Calculated properties

formula & symmetry & system & method & remark & vacuum work function [eV] \\
\hline
SiP2 & - & selenium-on-phosphorus substitution (Se_P) (site 2 of 4) in a sheet, 1 in 32 & r²SCAN+D3(BJ) & doubtful & 4.24 \\
PtPd5 & C2/m & (010) surface, 12.4 Å film & r²SCAN+SOC & - & 4.88 \\
PdNiSn2(10-10) surface & No. 164 & 13.9 Å film & AM05 & - & 3.99 \\
Ba2TaS2Se2(1 0 0) surface & No. 139 & 4.8 Å film & r²SCAN & - & 2.79 \\
HfTi2Te6 & P-31m & sheet, 2 layers & r²SCAN+SOC & - & 4.90 \\
V3W(1 1 0) surface & No. 225 & 10.6 Å film & r²SCAN+SOC & - & 4.86 \\
ZrAu2 & - & thin (100)-oriented layer, about 7 Å thick & BLYP & - & 3.36 \\
La6NbO12(11-20) surface & No. 148 & 10.2 Å film & PBEsol & - & 4.05 \\
YRh2B2C & - & thin (100)-oriented layer, about 8 Å thick & PBEsol & - & 4.46 \\
ZrTi4Ir(0 1 0) surface & No. 12 & 9.0 Å film & LDA & - & 4.34 \\
MnV2S6 & No. 12 & two-dimensional structure, 2 layers & optPBE-vdW & doubtful & 5.80 \\
Pd8AuSn6(0001) surface & No. 148 & 10.9 Å film & BEEF-vdW & - & 4.63 \\
Ni4Au3 & I4/mmm & (100) surface, 6.9 Å film & PBEsol & - & 4.92 \\
InGa4Al(1 0 0) surface & No. 12 & 6.8 Å film & HSE06 & - & 4.21 \\
MgCoO3(0001) surface & No. 148 & 18.0 Å film & PBEsol & - & 6.66 \\
MoFe2Pt3(1 1 0) surface & No. 123 & 7.6 Å film & LDA & - & 4.93 \\
Ni2Zn2Ge & P-3m1 & (10-10) surface, 13.6 Å film & BEEF-vdW & - & 4.57 \\
NiBiSe & - & thin (001)-oriented layer, about 9 Å thick, with In for the outermost Bi & PBEsol & - & 4.25 \\
Hf3ZrPd2(1 1 0) surface & No. 99 & 9.3 Å film & PBEsol & - & 3.92 \\
Ti2NbGe6(0 0 1) surface & No. 21 & 20.2 Å film & HSEsol & - & 4.22 \\
RhPt2(0 0 1) surface & No. 141 & 5.8 Å film & HSE06 & - & 5.45 \\
HfW3C4(0 1 0) surface & No. 12 & 6.2 Å film & PBEsol & - & 4.34 \\
KPtF6(11-20) surface & No. 166 & 7.6 Å film & PBEsol & - & 8.21 \\
IrGe4(0 0 1) surface & No. 68 & 8.5 Å film & HSEsol & - & 4.65 \\